Computed values

DD-PBE0 on HSE06 geometries run on baddeleyite-type HfO2, defect pair of an interstitial F atom and substitutional Nb on the Hf site, charge -2, spin 1, about C1 symmetry, nucleus: Hf with 7 O at 2.07 to 2.23 Å, 3.47 Å from the atom with the most spin finished: spin density integrated over the atom's Voronoi cell = 0.006 electrons